First-principles data

rev-vdW-DF2 gives an ordered monolayer of the phosphonic acid C18H39O3P (R-PO(OH)2 → RPO3* + H2, R = octadecyl) on Au(111) (clean surface) (packing density 3.43 molecules/nm², 1 per supercell) (remark: not checked against measurements; without the herringbone reconstruction) a per-molecule reaction energy ΔEr (from the uncoated surface and gaseous reactant, ΔEr < 0 favorable) of -0.17 eV, an energy change per unit area on reaction of the gas with the uncoated surface (negative if energy is released) of -0.6 eV/nm² and a Φ_bare of 5.47 eV.
BEEF-vdW on rev-vdW-DF2 geometries predicts that an ordered monolayer of the thiol C11H22S (R-SH → RS* + H*, R = undec-10-enyl, H* on a surface anion) on bare AlN(10-10) (4.32 molecules per nm², 2 per cell) (remark: not checked against measurements) has a per-molecule reaction energy ΔEr (from the uncoated surface and gaseous reactant, ΔEr < 0 favorable) of -3.38 eV.